DFT results

CuAl2 (θ phase) (211) twin boundary with In on Cu sites, one solute per 0.74 nm² of GB, occupying the most loosely packed Cu site by DFT-r2SCAN (remark: not checked against measurements; the solute has traded sites with a host atom; the solute relaxes over 1 Å off that site) => solute segregation energy, referenced to a substitutional site in bulk CuAl2 (negative values favour segregation) -0.57 eV
substitutional Ti on the Cu sublattice at the Al-terminated θ-CuAl2(001)/TiN(001) coincidence interface, area per solute 0.72 nm², supercell with 1:4 surface cells, rotation angle 0°, in-plane strains in TiN of 0.3% and 0.3% by DFT-PBEsol (remark: not checked against measurements; an idealized interface, with no sites tried inside the TiN) => E_seg at the most stable segregation site, relative to a substitutional site in bulk CuAl2 (negative if bound) -0.34 eV
Al substituting for Cu at the coincidence interface of Al-terminated θ-CuAl2(001) with N-terminated WC-type TaN(0001), one antisite in an interface area of 1.08 nm², surface-cell ratio 3:15, relative rotation 15°, mismatch accommodated in TaN (0.1%, -3.7%) by DFT-r2SCAN (remark: not checked against measurements; an idealized interface, with no sites tried inside the TaN) => E_seg at the most stable segregation site, relative to a substitutional site in bulk CuAl2 (negative if bound) -0.73 eV
Ru substituting for Al at the coincidence interface of Al-terminated θ-CuAl2(001) with two sheets of graphene, interfacial area of 1.08 nm² per solute, 3:20 surface-cell matching, rotated 15°, strains of 3.5% and -0.4% applied to the graphene by r2SCAN+rVV10 (remark: not checked against measurements; an idealized interface, with no sites tried inside the graphene) => E_seg at the most stable segregation site, relative to a substitutional site in bulk CuAl2 (negative if bound) -0.17 eV